Simulation summary

| Crystal | Symmetry | Case | Theory | Remark | Result |
|---|---|---|---|---|---|
| Ba3Ga4 | Immm | - | DFT (r2SCAN) | - | universal anisotropy 2.0 |
| Cr<sub>3</sub>Te<sub>2</sub>S<sub>2</sub> | C2/m, No. 12 | - | r2SCAN + spin-orbit coupling | - | Te orbital moment for magnetization along [−0.04 0 1] 0.025 Bohr magnetons; orbital magnetic moment of tellurium with spins along the b axis 0.024 Bohr magnetons |
| Ba<sub>3</sub>Sr<sub>3</sub>Sb<sub>2</sub>N<sub>2</sub> | P6<sub>3</sub>/mmc, No. 194 | nitrogen-site oxygen (O<sub>N</sub>), at the allowed chemical potentials that minimize its formation energy | r2SCAN+rVV10 with HSE06 band edges | further charges may be stable | E<sub>form</sub> (E<sub>F</sub> at midgap) -0.23 eV |
| double perovskite La<sub>2</sub>CoFeO<sub>6</sub> | P2<sub>1</sub>/c, No. 14 | - | hybrid DFT (HSE06) | - | theoretical energy band gap 2.9 eV |
| MgBeSi<sub>2</sub>As<sub>4</sub> | I-4, No. 82 | - | DFT (r2SCAN) | - | hole polaron effective mass 0.54 m_e |
| La<sub>2</sub>IrS | R-3m, No. 166 | - | r2SCAN+rVV10 | - | iridium electric field gradient (V<sub>zz</sub>) -11.8 ×10²¹ V/m²; asymmetry parameter of the electric field gradient at Ir 0.00 |
| K2Er2NpSe6 | C2/m | - | r2SCAN+rVV10 | - | Np spin moment magnitude (with SOC, without 4f moments) 2.87 Bohr magnetons |
| ZnBe<sub>3</sub>Se<sub>4</sub> | P-43m, No. 215 | - | DFT (r2SCAN) | signs depend on the cell's orientation | electro-optic coefficient r<sub>41</sub> -0.29 pm/V |
| La<sub>8</sub>CoRuIr<sub>2</sub> | P2/m, No. 10 | - | DFT (r2SCAN) | - | iridium electric field gradient (V<sub>zz</sub>) -11.2 ×10²¹ V/m²; asymmetry parameter of the electric field gradient at Ir 0.96; magnitude of the Ir quadrupole coupling constant 221 MHz; frequency of the uppermost Ir NQR line 126 MHz |
| K<sub>4</sub>Ru<sub>2</sub>OCl<sub>10</sub> | I4/mmm, No. 139 | 300 K | r2SCAN+rVV10 | - | heat-capacity-weighted anharmonic linewidth (% of frequency) 5.7 |
| Ba<sub>2</sub>Ge | Pnma, No. 62 | interstitial germanium (Ge<sub>i</sub>) | DD-RSH-CAM | - | (0/+1) thermodynamic transition level above the valence band edge 0.11 eV; (0/+1) thermodynamic transition level below the conduction band edge 0.08 eV |
| FePtP | P4/nmm, No. 129 | - | r2SCAN + spin-orbit coupling | - | anisotropy constant K 3.31 MJ/m³; magnetocrystalline energy 0.81 meV per magnetic atom |
| amorphous Co70Hf15Si15 | - | - | DFT (r2SCAN) | a learned potential made the glass; the density missed its lab check | mean coordination by solid-angle shells 12.285; mean bond length by solid-angle shells 2.596 Å |
| BaPdAs2 | Cmcm | electrons | r2SCAN + spin-orbit coupling | The undoped crystal's own electrons and holes change the coefficient by 10 μV/K or more up to 10²¹ per cm³ at 300 K, up to 10²¹ at 600 K and up to 10²¹ at 900 K, and the second set's often at heavier doping and lower temperature too. Those values, of which some even have their sign reversed, hang on the overlap, and on giving electrons and holes the same relaxation time. r2SCAN can close a real gap | thermopower S with 1e+18 carriers/cm³ at 300 K 4 μV K⁻¹; thermopower S with 1e+19 carriers/cm³ at 300 K 4 μV K⁻¹; thermopower S with 1e+20 carriers/cm³ at 300 K 4 μV K⁻¹ |
| Cu<sub>2</sub>Fe<sub>3</sub>PdO<sub>8</sub> | R-3m, No. 166 | - | DFT (r2SCAN) | - | paramagnetic Curie–Weiss temperature -123 K |
| Ta<sub>5</sub>Ge<sub>3</sub> | I4/mcm, No. 140 | pair of Ge_Ta and Ta_Ge antisite defects, charge: 0 | DFT (r2SCAN) | - | formation energy of a pair of neighbouring anti-site defects 3.03 eV |
| Rb<sub>8</sub>Br<sub>3</sub>Cl<sub>4</sub> | C2/m, No. 12 | - | r2SCAN+rVV10 shifted to the HSE06 gap | - | 589 nm refractive index along an indicatrix axis inclined at 18° to a 1.30; index of refraction for b-polarized light (589 nm) 1.34; 589 nm refractive index for polarization 27° off the c-axis 1.56 |
| RbNbO<sub>3</sub> | P4mm, No. 99 | oxygen monovacancy (V<sub>O</sub>), 2c lattice site at (0.5, 0, 0.6) in reduced coordinates | r2SCAN with HSE06 band edges | further charges may be stable | (+1/+2) thermodynamic transition level below the conduction band edge 0.15 eV |
| YAl<sub>3</sub>N<sub>4</sub> | Cm, No. 8 | nitrogen-site oxygen (O<sub>N</sub>), 2a site (0.57, 0, 0.27), most favorable growth conditions for the defect | r2SCAN with HSE06 band edges | further charges may be stable | E<sub>form</sub> (E<sub>F</sub> at midgap) -0.66 eV |
| HgSc(CO3)2 | P-1 | - | DFT (r2SCAN) | - | mercury electric field gradient (V<sub>zz</sub>) -35.9 ×10²¹ V/m²; asymmetry parameter of the electric field gradient at Hg 0.36; magnitude of the Hg quadrupole coupling constant 336 MHz; frequency of the uppermost Hg NQR line 172 MHz |
| spinel Ni<sub>2</sub>CoS<sub>4</sub> | - | - | DFT (r2SCAN) | - | Curie temperature (Tc) 715 K; T<sub>MF</sub> 801 K; paramagnetic Curie–Weiss temperature 801 K |
| Ba<sub>4</sub>PdAu<sub>2</sub> | C2/m, No. 12 | - | DFT (r2SCAN) | - | gold electric field gradient (V<sub>zz</sub>) 0.36 ×10²¹ V/m²; asymmetry parameter of the electric field gradient at Au 0.88 |
| LaIr<sub>3</sub>Sn<sub>2</sub> | P6/mmm, No. 191 | - | DFT (r2SCAN) | - | iridium electric field gradient (V<sub>zz</sub>) 8.15 ×10²¹ V/m²; asymmetry parameter of the electric field gradient at Ir 0.61 |
| Os<sub>2</sub>O<sub>5</sub> | C2/c, No. 15 | 189Os nuclear gamma resonance (NGR) spectrum | DFT (r2SCAN) | - | quadrupole coupling eQV_zz at the Os site 4.83 mm/s; osmium electric field gradient (V<sub>zz</sub>) 6.79 ×10²¹ V/m²; asymmetry parameter of the electric field gradient at Os 0.37 |
| cubic Ca<sub>3</sub>N<sub>2</sub> | - | 300 K | DFT (r2SCAN) | - | frequency at which the normalised accumulated lattice thermal conductivity reaches 50% 56 cm⁻¹; frequency at which the normalised accumulated lattice thermal conductivity reaches 90% 138 cm⁻¹ |
| cubic PaN(110)/hexagonal Pd<sub>2</sub>Si(10-10) interface | - | - | r2SCAN+rVV10 | - | ideal work of separation 2.51 J m⁻²; closest atomic contact across the interface 2.29 angstrom; contact potential difference Φ(film) − Φ(substrate) -1.87 eV |
| C<sub>11</sub>H<sub>10</sub>AuCl<sub>4</sub>N | P-1, No. 2 | 197Au nuclear gamma resonance (NGR) spectrum | r2SCAN+rVV10 | - | quadrupolar splitting for Au 0.35 mm/s; gold electric field gradient (V<sub>zz</sub>) 2.87 ×10²¹ V/m²; asymmetry parameter of the electric field gradient at Au 0.94 |
| TiIrTe4 | P2/m | - | r2SCAN+rVV10 | - | iridium electric field gradient (V<sub>zz</sub>) 13.2 ×10²¹ V/m²; asymmetry parameter of the electric field gradient at Ir 0.01 |
| Pna21 BiInO3(100) on P21/c Ca3WO6(010) | - | - | r2SCAN+rVV10 with HSE06 band edges | this method missed its lab check | conduction-band offset (film minus the substrate) 0.08 eV |
| AgCoF<sub>4</sub> | P-1, No. 2 | - | r2SCAN+U shifted to the HSE06 gap | - | direct optical absorption coefficient α at λ = 589 nm 10 per μm; theoretical maximum power conversion efficiency of a 0.5 μm thick solar cell from direct absorption 22.2 % |
| La2GaN3 | C2/c | Ga on La's site, site 8f at 0.24 0.21 0.85 | r2SCAN with HSE06 band edges | - | emission FWHM at 300 K for hole capture in charge state -1 0.50 eV |
| Al3CrS6 | R3 | - | r2SCAN + spin-orbit coupling | - | Cr orbital moment for magnetization along [−0.10 1 −0.08] -0.015 Bohr magnetons; Cr orbital moment for magnetization along [1 0.93 0.61] -0.014 Bohr magnetons |